Simulation summary

compound	space group	system	functional	remark	result
Rh<sub>2</sub>CuPb	Fm-3m, cubic	-	optB86b-vdW	-	volume 15.4 Å^3/atom
MgZn2S2Se	P3m1	-	GGA-PBEsol	-	harmonic mean of the directional hole effective masses 0.356 m₀; G<sub>VRH</sub> 25.50 GPa; Hill-averaged Young's modulus 67.83 GPa; single-crystal elastic constant C11 109.0 GPa; single-crystal elastic constant C12 49.02 GPa
NbFe<sub>4</sub>Au	F-43m, cubic	-	r2SCAN meta-GGA	without LO-TO splitting	highest optical phonon frequency at Γ 394 cm⁻¹
KSc<sub>2</sub>BiO<sub>6</sub>	R3, rhombohedral	at 8 gigapascals	evGW0@r2SCAN	-	calculated minimum direct energy gap 3.438 eV
CuHg<sub>2</sub>InSe<sub>4</sub>	I-42m, tetragonal	-	N12	without LO-TO splitting	highest optical phonon frequency at Γ 192 cm⁻¹
ScAlSb<sub>2</sub>S<sub>6</sub>	R3m, rhombohedral	-	r2SCAN+D3(BJ)	-	ρ 3.838 g/cm3; mean nearest-neighbor separation 2.554 angstrom; a-axis lattice constant 3.732 angstrom; lattice parameter c 54.65 angstrom; ⟨d<sub>NN</sub>⟩ (Sc site, 6-fold coordination) 2.597 angstrom
CsSnH	Ama2, orthorhombic	-	GGA-PBEsol	-	calculated VBM–CBM gap 0.59 eV
ZrTa<sub>3</sub>Si<sub>2</sub>	Fmm2, orthorhombic	-	GGA-PBEsol	without LO-TO splitting	highest optical phonon frequency at Γ 424 cm⁻¹
ZrSc<sub>2</sub>Pt<sub>3</sub>Pd<sub>3</sub>In<sub>3</sub>	Imm2, orthorhombic	biaxially strained by +1% in the (100) plane	r2SCAN meta-GGA	-	frequency of the lowest Γ-point optical mode (negative values denote imaginary frequencies) 31.29 cm⁻¹
Ba<sub>2</sub>BO<sub>3</sub>Cl	P-3m1, trigonal	-	GGA-PBEsol	-	single-crystal elastic constant C33 76.01 GPa; single-crystal elastic constant C44 14.24 GPa; highest Γ-point phonon frequency of the simulation cell 1208 cm⁻¹; Poisson's ratio (Voigt–Reuss–Hill average) 0.311; isotropic aggregate V<sub>P</sub> 4.329 km s⁻¹; shear sound speed (polycrystalline) 2.265 km s⁻¹
Zn<sub>3</sub>Ag<sub>5</sub>Al<sub>4</sub>	Cm, monoclinic	-	GGA-PBEsol	-	N(E) within ~0.4 eV of E<sub>F</sub> 0.193 states/eV per atom; G<sub>VRH</sub> 50.88 GPa; Hill-averaged Young's modulus 131.5 GPa; highest Γ-point phonon frequency of the simulation cell 269.2 cm⁻¹; Poisson's ratio (Voigt–Reuss–Hill average) 0.292; isotropic aggregate V<sub>P</sub> 4.806 km s⁻¹
TaIr	Cmmm, orthorhombic	same cell size and shape as VIr	TASK	-	calculated VBM–CBM gap 0.00 eV